Simulation summary

We ran PBEsol on a neutral Sr vacancy (V_Sr) (14-fold site) in Sr3Ag2 (No. 148) (30-atom cell, Ag-rich) and found that its E_form is 0.7 eV.
We ran HSE06 on a neutral Al vacancy (V_Al) (next to 4 Ag and 6 Al) in YAg5Al7 (No. 5) (26-atom cell, from the pure elements) (remark: doubtful: it includes the strain energy of another functional's geometry) and found that its E_form is 0.6 eV.
When a neutral Hf vacancy (V_Hf) (next to 2 S and 4 Se) in a sheet of Hf2TaSSe5 (27-atom cell, from the pure elements) is calculated with r2SCAN, the E_form is 5.4 eV.
We ran HSE06 on a neutral In vacancy (V_In) in SrInSn4 (No. 71) (24-atom cell, from the pure elements) (remark: doubtful: it includes the strain energy of another functional's geometry) and found that its E_form is 0.1 eV.
When a neutral Al antisite on the Ga site (Al_Ga) in ordered FeGa0.5Al0.5 (No. 225) (32-atom cell, from the pure elements) is calculated with LDA (remark: doubtful: it includes the strain energy of another functional's geometry), the E_form is -0.5 eV.
We ran r2SCAN+SOC on a neutral C vacancy (next to 6 Ti) in HfTi4C2N3 (R3m) (40-atom cell, from the pure elements) (remark: doubtful: it includes the strain energy of another functional's geometry) and found that its E_form is 1.4 eV.
When a neutral O vacancy (V_O) (site 2 of 6) in CuGaSn3O8 (No. 8) (26-atom cell, from the pure elements) is calculated with PBEsol, the E_form is 2.8 eV.
When a neutral S vacancy (V_S) (site 1 of 7) in ordered Cd0.125Zn0.875S0.875Se0.125 (No. 6) (32-atom cell, from the pure elements) is calculated with PBEsol+D3(BJ) (remark: doubtful: it includes the strain energy of another functional's geometry), the E_form is 4.7 eV.
We ran PET-OMat-S (machine-learned potential) on a neutral P vacancy (V_P) (site 2 of 2) in Sc5ZrP6 (No. 12) (36-atom cell, from the pure elements) and found that its E_form is 2.9 eV.
We ran rSCAN on a neutral Te vacancy in Pb5S2SeTe2 (C2/m) (30-atom cell, from the pure elements) (remark: doubtful: it includes the strain energy of another functional's geometry) and found that its E_form is 2.0 eV.
When a neutral N interstitial in Ir3B2 (Fdd2) (30-atom cell, B-rich) is calculated with rVV10 (remark: doubtful: it includes the strain energy of another functional's geometry), the E_form is 3.5 eV.
When a neutral Ta vacancy (V_Ta) in TaW6Mo (No. 65) (32-atom cell, from the pure elements) is calculated with PBEsol, the E_form is 4.3 eV.
When a neutral Se vacancy in Sc4As3Se (Cmmm) (32-atom cell, from the pure elements) is calculated with PET-MAD-S 1.6 (machine-learned potential), the E_form is 4.6 eV.
We ran r2SCAN on a neutral Te vacancy (V_Te) (next to 3 Pb and 3 Sn) in MgPb3Sn2Te6 (No. 2) (36-atom cell, from the pure elements) and found that its E_form is 2.2 eV.
When a neutral Te vacancy (V_Te) (site 9 of 9) in BiSb5Te9 (No. 156) (45-atom cell, from the pure elements) is calculated with rVV10, the E_form is 1.6 eV.
We ran r2SCAN on a neutral Ti antisite on the Mo site (Ti_Mo) in TiMoAlN (No. 164) (32-atom cell, from the pure elements) and found that its E_form is -2.5 eV.
We ran BEEF-vdW on a neutral Sr vacancy (V_Sr) in SrNiSi2 (No. 160) (32-atom cell, from the pure elements) (remark: doubtful: it includes the strain energy of another functional's geometry) and found that its E_form is 2.1 eV.
We ran r2SCAN+rVV10 on a neutral O vacancy (V_O) (3-fold site) in Sc6IrO12 (No. 148) (38-atom cell, from the pure elements) and found that its E_form is 2.9 eV.
We ran vdW-DF2 on a neutral Si antisite on the Sn site (Si_Sn) (next to 4 Sn) in ordered Si0.5Sn0.5 (No. 10) (24-atom cell, Sn-rich) (remark: doubtful: it includes the strain energy of another functional's geometry) and found that its E_form is -1.3 eV.
When a neutral Te self-interstitial (Te_i) in SnPtS2Te2 (No. 6) (24-atom cell, from the pure elements) is calculated with rVV10, the E_form is 1.9 eV.
We ran PET-OMat-S (machine-learned potential) on a neutral Ge self-interstitial (Ge_i) in V10Ge7 (No. 162) (34-atom cell, V-rich) and found that its E_form is 1.6 eV.
When a neutral Bi vacancy (V_Bi) (site 4 of 4) in CdGa4Bi4S (No. 8) (30-atom cell, from the pure elements) is calculated with PET-OMat-S (machine-learned potential), the E_form is 1.7 eV.
We ran HSE06 on a neutral Au antisite on the Ag site (Au_Ag) in Mg2Au4AgZn (No. 123) (32-atom cell, from the pure elements) (remark: doubtful: it includes the strain energy of another functional's geometry) and found that its E_form is -0.1 eV.
When a neutral O vacancy (next to 1 Te) in Ba2La2NiTe2O12 (R-3) (38-atom cell, from the pure elements) is calculated with r2SCAN, the E_form is 2.7 eV.
When a neutral Si self-interstitial (Si_i) in Sn2Si9C (No. 156) (36-atom cell, from the pure elements) is calculated with TM (remark: doubtful: it includes the strain energy of another functional's geometry), the E_form is 1.6 eV.
We ran HSE06 on a neutral I vacancy (site 1 of 2) in NaYIn2I6 (R3) (30-atom cell, from the pure elements) (remark: doubtful: it includes the strain energy of another functional's geometry) and found that its E_form is 3.1 eV.
When a neutral Cr vacancy (V_Cr) (site 1 of 4) in Ta3Cr8Ga (No. 156) (36-atom cell, from the pure elements) is calculated with r2SCAN-L (remark: doubtful: it includes the strain energy of another functional's geometry), the E_form is 2.9 eV.
We ran LDA on a neutral La antisite on the Tl site (La_Tl) (site 1 of 2) in LaYTl2S4 (No. 10) (32-atom cell, from the pure elements) (remark: doubtful: it includes the strain energy of another functional's geometry) and found that its E_form is -1.1 eV.
When a neutral O vacancy in MgB2GeO6 (R-3) (40-atom cell, from the pure elements) is calculated with PBEsol, the E_form is 5.6 eV.
We ran r2SCAN on a neutral P vacancy (V_P) (9-fold site) in MnPdP (No. 157) (27-atom cell, from the pure elements) and found that its E_form is 2.2 eV.
We ran r2SCAN+D3(BJ)-ATM+SOC on a neutral Pt antisite on the Y site (Pt_Y) in YPtAg2 (No. 139) (36-atom cell, from the pure elements) (remark: doubtful: it includes the strain energy of another functional's geometry) and found that its E_form is 3.1 eV.
When a neutral Ni vacancy in V2NiAu (P4/mmm) (32-atom cell, from the pure elements) is calculated with PBEsol, the E_form is 2.1 eV.